Within DFT-PBEsol, the neutral strontium vacancy (V$_{Sr}$) in Sr$_{3}$La$_{3}$ScSe$_{8}$ (R$\bar{3}$m, #166) (30-atom supercell) is found to have a DOS within ~0.4 eV of E$_{F}$ of 0.274 states/eV per atom.
the ordered Ga$_{0.8}$Al$_{0.2}$As(100) surface (Imm2, #44) (8.1 Å thick) was studied in DFT (r2SCAN), where its ionisation energy equals 5.30 eV.
the HfFe$_{4}$Ge$_{2}$(100) surface (P4$_{2}$/mnm, #136) (3.5 Å thick) was studied in DFT (r2SCAN), where its net magnetic moment μ equals 1.38 μ_B/atom.
Within DFT (r2SCAN), the (100) surface of Ta4Ga2N (Pbam) (7.2 Å film) is found to have a DOS within ~0.2 eV of E$_{F}$ of 0.662 states/eV per atom.
Within DFT-PBEsol, Zr$_{4}$NiGa (P4/mcc, #124) is found to have a ΔE$_{f}$ of -0.40 eV per atom.
Tin-site gallium (Ga$_{Sn}$) (site 1 of 2) in Sn$_{6}$AsTe$_{3}$S$_{2}$ (C2/m, #12) (substituted fraction x = 1/18) was studied in hybrid DFT (HSE06) (remark: doubtful: it includes the strain energy of another functional's geometry), where its substitution energy equals 0.27 eV.
Within optPBE-vdW, the Pd$_{5}$Cu$_{2}$Sb(100) surface (I4/mmm, #139) (10.1 Å thick) is found to have a DOS within ~0.2 eV of E$_{F}$ of 0.461 states/eV per atom.
A (100) surface slab of La$_{3}$Ir (ca. 11 Å thick) was studied in DFT (r2SCAN), where its DOS within ~0.2 eV of E$_{F}$ equals 1.286 states/eV per atom.
Within DFT (r2SCAN), the Y$_{3}$GaSi$_{3}$(100) surface (Imm2, #44) (9.7 Å thick) is found to have a WF of 3.73 eV.
The (100) surface of In2Ga2BAs5 (I-4m2) (7.9 Å film) was studied in DFT (r2SCAN), where its surface energy per unit area equals 0.56 J m-2.
Neutral antisite ruthenium on the platinum sublattice (Ru$_{Pt}$) in RuCo$_{2}$PtAl$_{4}$ (R$\bar{3}$m, #166) (32-atom supercell, elemental reference states) was studied in DFT (r2SCAN) (remark: doubtful), where its E$_{f}$ equals 0.05 eV.
Within DFT-PBEsol, Ag substituting for Au in Pt3Au (C2/m) (1 in 9) is found to have a DOS within ~0.4 eV of E$_{F}$ of 1.152 states/eV per atom.
Within hybrid DFT (HSE06), a neutral O interstitial in VAl4O7 (Cmcm) (24-atom cell) is found to have a maximum atomic displacement in the host lattice of 1.970 Å.
Within DFT (LDA), the CaZn(110) surface (Pm$\bar{3}$m, #221) (10.2 Å thick) (remark: doubtful: it includes the strain energy of another functional's geometry) is found to have a surface energy per unit area of 0.78 J m-2.
Sc$_{4}$IrCu$_{2}$Zn (R$\bar{3}$m, #166) was studied in r2SCAN+SOC, where its DOS within ~0.4 eV of E$_{F}$ equals 0.620 states/eV per atom.
Within r2SCAN+D4, bromine-site iodine (I$_{Br}$) (site 2 of 2) in Cs$_{4}$HClBr$_{2}$ (P2/m, #10) (substituted fraction x = 1/8) is found to have a substitution energy of 0.45 eV.